Calculated properties

Task: estimate the r2SCAN result for an O atom (bonded to 2 In and 1 Ga; 3.42 Å from the defect) at interstitial H (charge +1; as a hydroxyl; nearest metals Zn at 2.6 Å, In at 2.6 Å, In at 2.7 Å, Zn at 2.9 Å and Ga at 3.2 Å) in a-InGaZnO4 model prepared by cooling at 270 K/ps (remark: such values missed their lab check; a learned potential made the glass; includes a lasting rearrangement of the glass).
Answer: ¹⁷O quadrupolar coupling constant C_Q 5.53 MHz and asymmetry parameter η of the electric field gradient tensor 0.10

Task: estimate the r2SCAN on HSE06 geometries result for a nearest-neighbor Cl_C–Al_Si pair in 4H-SiC (4H polytype, charge +1, spin 1/2, on the hexagonal site of C and the hexagonal site of Si, about Cs symmetry, nucleus: Si with 3 C at 1.83 Å, 1 Cl at 2.48 Å and 3 Si at 2.62 to 2.64 Å, with the most spin).
Answer: N↑ − N↓ in the atom's Voronoi cell 0.309 electrons

Task: estimate the binary-encounter-Bethe (BEB) theory on G0W0 levels//ωB97X-D3(BJ) result for gaseous RuCl2(CO)2 (name: dicarbonyldichlororuthenium) (remark: not checked against measurements).
Answer: peak value of the total electron ionisation cross-section Q_ion 17.9 Å² and position of the maximum in the electron ionisation cross-section 78 eV

Q: What does r2SCAN+rVV10 give for the band of the antisymmetric C-H stretch of CH2 bonded to C and Ga (mixed with the antisymmetric C-H stretch of CH3 bonded to C; one mode per cell) at the reacting site after the step O-H* + GaEt3 → O-GaEt2* + C2H6 on hydroxylated m-HfO2(-111) with 2.3 terminal and 2.3 bridging OH groups per nm² (1.3 nm² per periodic cell) (remark: not checked against measurements; the product may have lower forms)?
A: The I_IR per cell (E ⊥ surface) is 7.3 km/mol.

Task: estimate the HSE06 on r2SCAN geometries result for a Zn atom (bonded to 5 O; 3.98 Å from the defect) at an O vacancy holding two H (charge 0; as one H on metal and a hydroxyl; the missing O was bonded to 2 In and 1 Ga; nearest metals Ga at 1.9 Å, In at 2.3 Å, In at 2.5 Å, Zn at 3.2 Å and Zn at 3.8 Å) in amorphous In-Ga-Zn oxide (In:Ga:Zn = 5:1:6) (remark: such values missed their lab check; a learned potential made the glass; it may ionize in a larger cell).
Answer: ⁶⁷Zn quadrupole coupling constant (C_Q) -29.2 MHz

Q: What does transition-state theory on r2SCAN+rVV10 give for the reaction O-WCl4* + BH3 → O-WHCl3* + BH2Cl (ligand swap with a co-reactant; following O-H* + WCl5 → O-WCl4* + HCl; the grafted W is bonded to one O and one OH of the surface) on silanol-terminated SiO2(101) in the α-cristobalite structure, α_OH = 4.9 OH/nm² (single silanols only) (in-plane supercell area 1.63 nm²) (remark: not checked against measurements; a lower path may exist; the products lie above the transition state)?
A: The log₁₀ of the first-order rate constant for reaction from the adsorbed state, in s⁻¹, at 100 °C is 3.7, the log₁₀ of the first-order rate constant for reaction from the adsorbed state, in s⁻¹, at 200 °C is 6.0, the log₁₀ of the first-order rate constant for reaction from the adsorbed state, in s⁻¹, at 300 °C is 7.5 and the log₁₀ of the first-order rate constant for reaction from the adsorbed state, in s⁻¹, at 400 °C is 8.5.

Task: estimate the HSE06 result for a Sb_Hf center in HfZrO4 (Pc) (N↑ − N↓ equivalent to 0 μB at q = +1 and 1 μB at q = 0) (remark: one charge is never the lowest (negative U)).
Answer: donor level (+/0) above E_v 3.59 eV and donor level (+/0) below E_c 2.03 eV

Task: estimate the HSE06 (partly with r2SCAN force constants) + T-matrix and Boltzmann transport result for a H_Se center in ZnSe (+1 charge state, H displaced from the lattice site on relaxation, without phonon–carrier scattering) (remark: the same calculation in r2SCAN missed its lab check on dopants that give free carriers; the defect's scattering is probably a little low).
Answer: κ_ph (T = 300 K, n_def = 1 × 10¹⁷ cm⁻³) 17.5 W/m·K, phononic thermal conductivity at 300 K with 1 × 10¹⁸ defects per cubic centimeter 17.3 W/m·K, κ_L at 300 K with 1 × 10¹⁹ defects/cm³ 15.6 W/m·K, lattice thermal conductivity (LTC) with 1 × 10^20 defects/cm^3 at T = 300 K 9.43 W/m·K and κ_L at 300 K with 1 × 10²¹ defects/cm³ 3.65 W/m·K

Task: estimate the HISS result for H interstitial near the nitrided SiO2/4H-SiC interface on the polar faces (0.3 Å into the amorphous SiO2 from interface 2, the C face, (000-1), of 4H-SiC against nitrided SiO2, bonded to 1 N at charge +1, bonded to 1 C at charge -1, Fermi level at the VBM of 4H-SiC, against H2 molecules) (remark: one site in one model; not checked against measurements).
Answer: formation energy of the +1 charge state -1.85 eV

Q: What does ωB97M-V/SMD//B3LYP-D4 give for the second transition state in the aqueous cleavage of the Cd-Te bond of Cd(OH)(H2O)2-TeH (a cluster model of CdTe) by HBr (3 further explicit waters, etchant at 1 mol/L, its parts already together, a path on which the metal first binds the new group; at this point: Cd-O forms and Cd-Te breaks)?
A: The bond order (Wiberg) of the Cd–Te linkage to the departing fragment is 0.05, the intrinsic atomic orbital (IAO) charge on the Cd center is 1.50 e, the IAO partial charge of the leaving tellurium atom is -0.76 e and the Cd-O WBO (bond being formed) is 0.09.

Q: What does r2SCAN give for a Si dangling bond (backed by three Si, a centre of the Pb family) near the interface of SiO2 on Si(001) (0.9 Å into the Si from interface 1, total charge 0, reaction: Si-Cl + H2O → Si-OH + HCl) (remark: one path at one site in one model; the products have a lower arrangement; not checked against measurements)?
A: The energy of the final configuration relative to an isolated uncharged passivated centre and one H2O molecule in vacuum is 1.34 eV.

Task: estimate the r2SCAN result for an In atom (bonded to 6 O; 3.61 Å from the defect) at interstitial H (charge -1; as a hydroxyl; nearest metals Ga at 2.4 Å, In at 2.7 Å, Ga at 2.8 Å, Ga at 3.0 Å and Ga at 3.0 Å) in amorphous In-Ga-Zn oxide (In:Ga:Zn = 3:2:1) (remark: such values missed their lab check, which had only other elements; a learned potential made the glass; metals trap two of the electrons, and in HSE06 such forms are almost never as stable as charge +1).
Answer: quadrupole coupling constant C_Q of ¹¹⁵In -286 MHz and asymmetry parameter η of the electric field gradient tensor 0.25